DFT results

[RPBE on r²SCAN geometries] AuAl2 intermetallic [Fm-3m], W impurity, chemical-potential range limited by precipitation of the pure elements or by vacancies forming spontaneously, without other compounds as competing phases (remark: the same calculation in r2SCAN missed its lab check): equilibrium activation energy of diffusion by Al vacancies, from its most stable site (Au-rich) = 2.04 eV, equilibrium activation energy of diffusion by Al vacancies, from its most stable site (Al-rich) = 3.94 eV
[PBEsol on r²SCAN geometries] RhAl intermetallic [Pm-3m], Zn impurity, chemical-potential range limited by precipitation of the pure elements or by vacancies forming spontaneously, without other compounds as competing phases (remark: the same calculation in r2SCAN missed its lab check): equilibrium activation energy of diffusion by Al vacancies, from its most stable site (Rh-rich) = 2.23 eV, equilibrium activation energy of diffusion by Al vacancies, from its most stable site (Al-rich) = 4.17 eV